{"compound": "diamond cubic Si", "space_group": "Fd-3m", "system": "Te on Si's site, net spin 0 μB at charge +2 and 1 μB at charge +1", "method": "HSE06", "remark": "such energies were too low in their lab check", "photon energy of vertical emission on electron capture at charge +2, if radiative [eV]": 0.38, "E_abs for electron photoemission to the conduction band from q = +1 (vertical) [eV]": 0.43, "vertical PL energy, valence band hole captured by the defect at q = +1 [eV]": 0.70, "vertical optical transition energy for hole ionization at q = +2 [eV]": 0.76}
{"compound": "adsorbed HfCl4 on β-Ga2O3(010) after fluorination to 2.9 terminal plus 8.7 bridging F per nm²", "system": "not dissociated, surface concentration 0.73E14 cm-2", "method": "r2SCAN+rVV10", "remark": "not checked against measurements; the surface is metastable, as it has a lower form; at best metastable, as a reacted form is lower in r2SCAN+rVV10; a bond of the surface opens", "adsorption energy, negative when adsorption is favourable [eV]": -2.27}
{"compound": "cubic BP", "system": "hydrogen interstitial (H(i))", "method": "HSE06", "remark": "not checked against measurements", "upper limit of the stable charge-state range [e]": 1, "lowest thermodynamically stable charge state [e]": -1}
{"compound": "gaseous InMe2(CF3)", "system": "name: dimethyl(trifluoromethyl)indium", "method": "ωB97X-D3(BJ)", "Hirshfeld charge on In [e]": 0.61, "Hirshfeld charge on each CH3 ligand [e]": -0.15, "Hirshfeld partial charge of the trifluoromethyl (CF₃) ligand [e]": -0.30}
{"compound": "Rh(111) clean surface", "system": "reaction C5H5* → C5H4* + H* (ligand's decomposition on a metal; following CpH → C5H5* + H), 0.99 nm² surface cell", "method": "rev-vdW-DF2//r2SCAN+rVV10", "remark": "its electronic state is in doubt; r2SCAN+rVV10's magnetism here may be an artefact", "ΔE‡ [eV]": 1.13, "reverse reaction barrier [eV]": 0.45}
{"compound": "3C-SiC", "system": "zinc incorporated on the carbon sublattice (Zn(C)), q = +4, Zn relaxed off-site to a vacancy–interstitial-like geometry, no electron–phonon scattering, defect density 1e20 cm⁻³", "method": "PBEsol (partly with r2SCAN force constants) + T-matrix and Boltzmann transport", "remark": "the same calculation in r2SCAN missed its lab check on dopants that give free carriers; the defect's scattering is probably a little low; may not be converged in the phonon mesh; from a small supercell, whose images affect the defect strongly", "κ_lat at room temperature with the defect modeled as a pure force-constant perturbation [W/mK]": 189}
{"compound": "α-cristobalite SiO2(101) surface with 4.9 single silanols/nm²", "system": "etch step (*O)2SnF2 + HCl(g) → (*O)SnClF2 + *OH (HCl breaking the Sn-O back bond; once the site has reacted with 1 HF; Sn in place of the reacting Si atom; the site also has a dative bond to *OH), 1.63 nm² surface cell", "method": "r2SCAN+rVV10", "remark": "a lower adsorbed state, with the proton already passed, may exist", "zero-point energy correction to the adsorption energy prior to reaction [eV]": 0.06}
{"compound": "Mo(CO)6* → Mo(CO)5* + CO* on Mo(110)", "method": "harmonic transition-state theory on rev-vdW-DF2", "remark": "this method missed its lab check on barriers", "log10 of the forward rate coefficient in s⁻¹ at 200 °C": 11.8, "log10 of the forward rate coefficient in s⁻¹ at 300 °C": 12.0, "log10 of the forward rate coefficient in s⁻¹ at 400 °C": 12.1, "log10 of the reverse rate constant in s⁻¹ at 300 °C, per site at unit coverages": 0.9, "common logarithm of the reaction probability per molecule striking the surface from the gas at 300 °C": 0.0}
{"compound": "a free-standing (100) film of 6 cation layers cut from polar orthorhombic (Pca21) Hf0.5Zr0.5O2", "system": "polar axis c, Hf and Zr in alternate planes, 1×2 cell, bare, doped with 2 Y for Hf and 1 O vacancy per 51 Å² cell, dopants in the outermost cation layer at the face with the lower vacuum level before doping", "method": "r2SCAN+rVV10", "remark": "not checked against measurements; the doped film is only metastable", "solution energy relative to bixbyite Y2O3 and monoclinic HfO2 [eV per Y]": 0.108, "Δ(ΔE_vac) on doping (higher minus lower vacuum-level face of the undoped film) [eV]": 1.22}
{"compound": "a-InGaZnO4 at a low density of 5.24 g/cm³", "system": "Zn atom (bonded to 4 O; 3.86 Å from the defect) at an O vacancy holding one H (charge -1; as H on metal; the missing O was bonded to 1 In, 1 Ga and 1 Zn; nearest metals In at 1.5 Å, Ga at 1.7 Å, Zn at 1.9 Å, Zn at 3.4 Å and Zn at 3.4 Å)", "method": "LAK on r2SCAN geometries", "remark": "such values missed their lab check; a learned potential made the glass; metals trap two of the electrons, and in HSE06 such forms are almost never as stable as charge +1", "⁶⁷Zn quadrupolar coupling constant C_Q [MHz]": -22.6}
{"compound": "homogeneous gas reaction in which TaF5 and SiH2I2 swap ligands to yield TaF4I and SiH2FI", "method": "r2SCAN-D4//ωB97X-D3(BJ)", "remark": "not checked against measurements", "enthalpy change from reactants to products at 298 K [kJ/mol]": -6.2}
{"compound": "glassy In2O3", "system": "O atom (bonded to 4 In; 3.44 Å from the defect) at interstitial H (charge -1; as a hydroxyl; nearest metals In at 2.4 Å, In at 2.5 Å, In at 2.6 Å, In at 2.8 Å and In at 3.1 Å)", "method": "HSE06 on r2SCAN geometries", "remark": "such values missed their lab check; a learned potential made the glass; the structure isn't a minimum in HSE06; metals trap two of the electrons, and in HSE06 such forms are almost never as stable as charge +1; includes a lasting rearrangement of the glass", "oxygen-17 quadrupolar coupling C_Q [MHz]": 3.02}
{"compound": "fluorine substituting for oxygen in amorphous indium gallium oxide with In:Ga = 1:5", "system": "at the oxygen site whose three bonds to gallium measured 1.83, 1.95 and 1.95 Å before defect formation", "method": "DD-PBE0", "remark": "a learned potential made the glass; not checked against measurements; one site in one model", "(+1/−1) CTL below the CBM [eV]": -0.19}
{"compound": "single gas-phase pair of neutral P and Bi atoms", "system": "lowest state found, E(AB) − E(A) − E(B)", "method": "scalar-relativistic Hartree-Fock", "remark": "not checked against measurements", "interaction energy at a separation of 0.7 Å [eV]": 636.4, "interaction energy at a separation of 0.8 Å [eV]": 390.8, "interaction energy at a separation of 0.9 Å [eV]": 245.3}
{"compound": "single gas-phase pair of neutral Sr and W atoms", "system": "head-on impact, CM-frame energies, lowest electronic state obtained", "method": "scalar-relativistic ωB97M-V", "remark": "not checked against measurements", "minimum internuclear distance at a collision energy of 300 eV [angstrom]": 0.941, "minimum internuclear distance at a collision energy of 1000 eV [angstrom]": 0.695, "minimum internuclear distance at a collision energy of 3000 eV [angstrom]": 0.513}
{"compound": "V_O in amorphous In-Ga-Zn-O (In:Ga:Zn = 2:1:2 at. ratio)", "system": "mean over 3 sampled sites with 2 In + 2 Zn around O, Fermi level at the conduction band bottom, relative to ½O2", "method": "HSE06", "remark": "a learned potential made the glass; not checked against measurements; some of its traps are shallow in r2SCAN, and may ionise in a larger cell", "defect formation energy E^f[X^q] for q = 0 [eV]": 3.51}
{"compound": "m-ZrO2", "system": "germanium incorporated on the zirconium sublattice (Ge(Zr)), spin-polarized, total moment 0 μB at charge state 0 and 1 μB at charge state -1", "method": "r2SCAN", "remark": "one charge is never the lowest (negative U); the host also self-traps holes; such barriers missed their lab check, and real ones can be far lower", "classical hole-capture energy barrier from the crossing of the configuration-coordinate curves, initial charge -1 [eV]": 0.91}
{"compound": "aqueous conversion of [Al(C6H4O2)2(H2O)2]⁻ (octahedral, singlet, ligand bound by 4 phenolic O) to [Al(C6H4O2)(C6H5O2)(OH)]⁻ (tetrahedral, singlet, ligand bound by 3 phenolic O, protonated at phenolic O)", "system": "balanced by liquid water; ligand, in any protonation state: catecholate", "method": "PBE0-D3(BJ)/SMD//B3LYP-D4 with no outer waters", "remark": "not checked against measurements", "standard Gibbs energy difference (products − reactants) at 25 °C [kJ/mol]": 6.8}
{"compound": "otherwise clean pseudomorphic Si0.5Ge0.5(001)-2×1 on Si (−2.0% in-plane strain)", "system": "reaction H* + H* → H2(g) (recombinative desorption) at neighbouring atoms of two dimers in one row (Si-H and Ge-H), 2.36 nm² surface cell", "method": "HSE06-D3(BJ)//r2SCAN+rVV10", "remark": "not checked against measurements; includes a rearrangement after desorption; its electronic state is in doubt; one random arrangement of the alloy", "E_des (product) [eV]": -0.24}
{"compound": "dissociation of adsorbed MoNCl3 into adsorbed MoCl3 and N on Mo/N-terminated β-Mo2N(001)", "method": "rev-vdW-DF2", "remark": "this method missed its lab check; a lower path, on which other bonds change too, may exist; a much lower path may exist", "activation energy (Ea) relative to the adsorbed reactant state [eV]": 1.72}
{"compound": "amorphous oxide with a metal composition of In:Ga:Zn = 3:1:2", "system": "O atom (bonded to 1 Ga and 3 Zn; 2.55 Å from the defect) at an O vacancy (charge 0; the missing O was bonded to 1 In, 1 Ga and 2 Zn; nearest metals Ga at 1.8 Å, Zn at 1.9 Å, Zn at 2.4 Å, In at 2.5 Å and In at 3.4 Å)", "method": "r2SCAN", "remark": "not checked against measurements; a learned potential made the glass; with the core hole its sign may differ", "initial-state O 1s core-level binding energy shift relative to the O average in the defect-free film [eV]": 0.43, "ΔEB(O 1s, initial state) with respect to the same site in the defect-free cell [eV]": 0.13}
{"compound": "ZrO2:(Gd,F) in the polar Pca2₁ phase, 6.25% cation-site Gd and 3.12% anion-site F", "system": "stress-free, single Zr30Gd2O62F2 special quasirandom structure, collective polarization reversal through the Pbcm intermediate with oxygen crossing the cation planes", "method": "r2SCAN+rVV10", "remark": "4f levels left out", "transition-state volume per cation [Å^3]": 33.61, "calculated bandgap energy (at the transition state) [eV]": 4.48}
{"compound": "GeHCl2⁺ + H + 2e⁻ channel in electron ionization of gaseous GeH2Cl2", "method": "CCSD(T)//ωB97X-D3(BJ)", "remark": "not checked against measurements", "thermodynamic threshold energy at 0 K [eV]": 11.62}
{"compound": "wurtzite CoO(0001) with 5.7 bridging OH per nm² (a model of cobalt's native oxide)", "system": "reaction O-H* + Mo(NMe2)4 → O-Mo(NMe2)3* + HNMe2 (Mo(NMe2)4 = tetrakis(dimethylamido)molybdenum), 1.40 nm² cell", "method": "HSE06-D3(BJ)//r2SCAN+rVV10", "remark": "r2SCAN+rVV10 missed its lab check on barriers; a spin crossing wasn't calculated", "TS energy relative to separated reactants [eV]": -1.31}